First-principles data

Q: What does r²SCAN+rVV10 give for the (0 1 0) surface of triclinic AlHg2Mg2LiS6 (No. 1)?
A: The surface energy is 0.54 J/m^2.

Q: What does r²SCAN+rVV10 give for the (10-11) surface of hexagonal Na3SeS2 (No. 189) (remark: may be polar)?
A: The surface energy is 0.45 J/m^2.

Task: estimate the r²SCAN+rVV10 result for the (0 0 1) surface of tetragonal Cd4Te3S (No. 121).
Answer: surface energy 0.49 J/m^2

Task: estimate the r²SCAN+rVV10 result for the (1 1 1) surface of orthorhombic Tl5Th3 (No. 63) (another cut).
Answer: surface energy 1.13 J/m^2

Task: estimate the r²SCAN+rVV10 result for the (1 1 0) surface of orthorhombic GaReSi (No. 43).
Answer: surface energy 2.30 J/m^2

Q: What does r2SCAN give for the (1 2 1) surface of orthorhombic CoFe2Ta2TiAs3 (No. 44) (no spin) (remark: may be polar)?
A: The surface energy is 2.47 J/m^2.

Task: estimate the r2SCAN result for the (0 1 1) surface of orthorhombic CoFeSc (No. 74).
Answer: surface energy 2.17 J/m^2

Q: What does r2SCAN give for the (3 0 2) surface of orthorhombic PdRhP (No. 62)?
A: The surface energy is 1.51 J/m^2.

Task: estimate the r2SCAN result for the (2 2 1) surface of orthorhombic Mn2C (No. 60).
Answer: surface energy 2.01 J/m^2

Task: estimate the r2SCAN result for the (10-14) surface of rhombohedral Cd3B2O6 (No. 167).
Answer: surface energy 0.62 J/m^2

Task: estimate the r²SCAN+rVV10 result for the (1 3 0) surface of tetragonal Be4CdTe5 (No. 82).
Answer: surface energy 0.61 J/m^2

Q: What does r2SCAN give for the (1 1 -2) surface of coesite (SiO2)?
A: The surface energy is 1.94 J/m^2.
Experiment gives SiO2 (phase not stated) a mean surface energy of 0.2577 J/m² (powder, filler surface in air, sum of dispersion and polar components, gravimetric wetting measurement).

Q: What does r2SCAN give for the (11-20) surface of Al4SiCN4 (R3m)?
A: The surface energy is 2.57 J/m^2.

Q: What does r2SCAN give for the (0 1 3) surface of orthorhombic Be4W3Ti3Si2 (No. 38)?
A: The surface energy is 3.02 J/m^2.

Task: estimate the PBEsol result for the (0 0 1) surface of tetragonal Ga2AgZr7 (No. 123).
Answer: surface energy 1.54 J/m^2

Q: What does r²SCAN+rVV10 give for the (1 1 0) surface of cubic perovskite TaSrO3?
A: The surface energy is 1.53 J/m^2.

Q: What does r2SCAN give for the (001) surface of Ba5Sn2O9 (C2)?
A: The surface energy is 0.77 J/m^2.

Q: What does r2SCAN give for the (1 1 1) surface of pyrochlore iridate Ir2Y2O7?
A: The surface energy is 1.45 J/m^2.

Q: What does r2SCAN give for the (201) surface of Be15PtSe16 (C2/m) (remark: perhaps lowered by a distortion)?
A: The surface energy is 0.10 J/m^2.

Task: estimate the r²SCAN+U result for the (10-12) surface of hexagonal Al4NiBeO8 (No. 186).
Answer: surface energy 1.89 J/m^2

Task: estimate the r²SCAN+rVV10 result for the (1 1 2) surface of tetragonal ZnLiNaGeO4 (No. 82).
Answer: surface energy 1.02 J/m^2

Q: What does r2SCAN give for the (0 1 0) surface of monoclinic Ni2Ba2GeP (No. 12)?
A: The surface energy is 0.54 J/m^2.

Task: estimate the r²SCAN+rVV10 result for the (11-20) surface of trigonal Be4TeSe3 (No. 156).
Answer: surface energy 0.52 J/m^2

Q: What does r2SCAN give for the (1 1 1) surface of cubic In4Cu4PTe7 (No. 216)?
A: The surface energy is 0.38 J/m^2.

Q: What does r²SCAN+rVV10 give for the (0 1 1) surface of triclinic SnGe3Se8O24 (No. 2)?
A: The surface energy is 0.57 J/m^2.

Q: What does r2SCAN give for the (1 0 0) surface of cubic TcMn15N16 (No. 229)?
A: The surface energy is 0.97 J/m^2.

Q: What does r2SCAN give for the (4 1 1) surface of bcc Hf (remark: perhaps lowered by a distortion)?
A: The surface energy is 1.67 J/m^2.

Q: What does r2SCAN give for the (1 1 0) surface of monoclinic LiGdAg2Ir2S6O24 (No. 9) (remark: perhaps lowered by a distortion)?
A: The surface energy is 0.62 J/m^2.

Task: estimate the r2SCAN result for the (0 1 0) surface of triclinic InMg11Se8S4 (No. 1) (remark: may be polar).
Answer: surface energy 0.52 J/m^2

Task: estimate the PBEsol result for the (1 5 0) surface of orthorhombic W2NbB (No. 63).
Answer: surface energy 3.78 J/m^2

Q: What does r2SCAN give for the (10-16) surface of hexagonal GaRh2Mg (No. 194)?
A: The surface energy is 1.55 J/m^2.

Q: What does r2SCAN give for the (0 1 0) surface of monoclinic GaZn2PN4 (No. 6)?
A: The surface energy is 2.23 J/m^2.